## potassium thallium neptunium sulfide K3Tl2NpS6 (C2/m)
r2SCAN+rVV10 results
Np–S nearest-neighbor distance: 2.71 angstrom
Tl–S nearest-neighbor distance: 2.83 angstrom
K–S nearest-neighbor distance: 3.14 angstrom